Computed values

monoclinic Cu3Ni2 (C2/m, no. 12) ((001) biaxial strain, ε = -4.5%) was studied in PBEsol (remark: doubtful: the average over energy may be far from the value at the Fermi level itself, and can even change the other way), where its density of states within about 0.2 eV of the Fermi energy equals 0.746 states/eV per atom. rhombohedral PbSi3CGe3 (R3m, no. 160) was studied in PBE, where its density of states within about 0.2 eV of the Fermi energy equals 0.288 states/eV per atom. Within r2SCAN+D3(BJ), Li2AuSn (F-43m) is found to have a density of states within about 0.2 eV of the Fermi energy of 0.238 states/eV per atom and a mean Fermi velocity ⟨vF⟩ of 11.03 10⁵ m/s. Within AM05, A15 Nb3Al (Pm-3n) is found to have a density of states within about 0.2 eV of the Fermi energy of 1.526 states/eV per atom. Within LDA, orthorhombic VZrSi2 (Pmn2_1, no. 31) (shear strain of +1.8% between the [001] and [010] directions) is found to have a density of states within about 0.2 eV of the Fermi energy of 0.661 states/eV per atom, a total energy per atom referenced to zero strain of 1.562 meV/atom and a shearing stress (τ) of 1.897 GPa. tetragonal Sc2Te2Se (I-4m2, no. 119) was studied in r2SCAN, where its density of states within about 0.2 eV of the Fermi energy equals 0.204 states/eV per atom. Sc3RuIr2P3 (Amm2) (+2% biaxial strain in the (010) plane) was studied in PBEsol, where its density of states within about 0.2 eV of the Fermi energy equals 0.509 states/eV per atom, its total energy per atom referenced to zero strain equals 12.99 meV/atom and its average in-plane stress (tensile positive) equals 6.994 GPa. Within PBEsol, tetragonal Sn2BaPAs (P4mm, no. 99) (at p = 6 GPa) (remark: doubtful) is found to have a density of states within about 0.2 eV of the Fermi energy of 0.392 states/eV per atom. orthorhombic Cu3Ir (Cmmm, no. 65) (at p = 4 GPa) was studied in LDA (VWN), where its density of states within about 0.2 eV of the Fermi energy equals 0.548 states/eV per atom and its mean Fermi velocity ⟨vF⟩ equals 5.163 10⁵ m/s. orthorhombic WTi2Ge6 (C222, no. 21) ((001) biaxial strain, ε = +3%) was studied in r2SCAN+rVV10, where its density of states within about 0.2 eV of the Fermi energy equals 0.298 states/eV per atom. orthorhombic Li3SbAs2Cl2 (Fmm2, no. 42) (at p = 3 GPa) was studied in PBEsol (remark: doubtful), where its density of states within about 0.2 eV of the Fermi energy equals 0.144 states/eV per atom. Within LDA, rhombohedral SbBNAs (R3m, no. 160) (remark: doubtful) is found to have a density of states within about 0.2 eV of the Fermi energy of 0.277 states/eV per atom and a mean Fermi velocity ⟨vF⟩ of 10.16 10⁵ m/s. Within PBE, MoPt2-type Pt2W is found to have a density of states within about 0.2 eV of the Fermi energy of 0.577 states/eV per atom and a mean Fermi velocity ⟨vF⟩ of 5.430 10⁵ m/s. AgIn (P-6m2) (+4.5% biaxial strain in the (0001) plane) was studied in PBEsol, where its density of states within about 0.2 eV of the Fermi energy equals 0.321 states/eV per atom, its mean Fermi velocity ⟨vF⟩ equals 11.20 10⁵ m/s and its average in-plane stress (tensile positive) equals 2.890 GPa. Within PBEsol, a freestanding sheet of TiSeTe is found to have a density of states within about 0.2 eV of the Fermi energy of 0.449 states/eV per atom and a mean 2D Young's modulus of 49.94 N/m. Within r2SCAN, tetragonal Co2IrTa (P4/mmm, no. 123) (shear strain of +1.12% between the [110] and [001] directions) is found to have a density of states within about 0.2 eV of the Fermi energy of 0.632 states/eV per atom, a mean Fermi velocity ⟨vF⟩ of 3.402 10⁵ m/s, a total energy per atom referenced to zero strain of 1.007 meV/atom and a shearing stress (τ) of 2.252 GPa.